Crystal	Space group	Theory	Magnetic moment [μB/atom]
BiSnNb<sub>2</sub>S<sub>4</sub>	P3m1	r2SCAN+rVV10	0.00